DFT results

1. monoclinic cobalt nickel silicide CoNi₄Si₁₀ (space group C2/m, No. 12), biaxially strained by +1% in the (001) plane, cell otherwise fixed: PBEsol calculated bandgap energy 0.00 eV
2. stranskiite (Zn₂CuAs₂O₈), (010)-plane biaxial strain: +2.25%: PBE+U net magnetic moment μ 0.08 μB/atom
3. orthorhombic iron cobalt nickel boride Fe₂CoNiB₂ (space group Pma2, No. 28), (001)-plane biaxial strain: +1.5%: PBEsol (remark: doubtful) energy relative to the unstrained structure 4.425 meV per atom
4. tetragonal Al₆P₅As (space group P4̄m2, No. 115): PET-OMat-S (machine-learned potential) atomic volume 21.3 Å³ per atom
5. trigonal potassium platinum carbide K₂PtC₂ (space group P3̄m1, No. 164): PW91+SOC me* 0.25 mₑ
6. tetragonal lanthanum bismuth aluminum oxide La₂BiAlO₆ (space group P4/mmm, No. 123): r2SCAN atomic volume 14.0 Å³ per atom
7. tetragonal intermetallic Ti₄IrPd₃ (space group P4/mmm, No. 123): PBEsol theoretical density 9.639 g/cc, average nearest-neighbour interatomic distance 2.690 angstrom, length of lattice vector a 6.537 angstrom, unit-cell parameter c 2.834 angstrom, average of the 14 shortest interatomic distances from the Pd site 2.896 angstrom
8. PtPdGeSi (space group Cc): PBE near-Fermi-level density of states (DOS, window half-width ≈ 0.4 eV) 0.261 states/eV per atom
9. trigonal ordered HfS₀.₅Se₁.₅ (space group P3m1, No. 156): r2SCAN+D3(BJ)+SOC atomic volume 24.5 Å³ per atom
10. orthorhombic barium titanium lead oxide Ba₂TiPbO₆ (space group Amm2, No. 38), (001)-plane biaxial strain: -1.5%: PBE energy relative to the unstrained structure 5.324 meV per atom, direction-averaged in-plane stress σip (positive for tension) -3.603 GPa
11. tetragonal cesium rubidium tantalum selenide Cs₂RbTaSe₈ (space group I4̄2m, No. 121): MACE-MPA-0 (machine-learned potential) (remark: doubtful: it relaxed to a cell whose proportions differ from the given one's by over 8%) atomic volume 35.9 Å³ per atom
12. Ti3WSi4 (space group Pm): PBE near-Fermi-level density of states (DOS, window half-width ≈ 0.2 eV) 0.558 states/eV per atom
13. hexagonal hafnium aluminum nitride Hf₄AlN₃ (space group P6₃/mmc, No. 194): PBE near-Fermi-level density of states (DOS, window half-width ≈ 0.4 eV) 0.216 states/eV per atom
14. trigonal MoWS₃Se (space group P3m1, No. 156), (0001)-plane biaxial strain: -3%: HSE06@PBE calculated bandgap energy 1.30 eV
15. tetragonal sodium titanium oxide NaTiO₃ (space group P4mm, No. 99): PBEsol atomic volume 13.1 Å³ per atom
16. rhombohedral PbCdSeTe (space group R3m, No. 160): LDA calculated bandgap energy 0.77 eV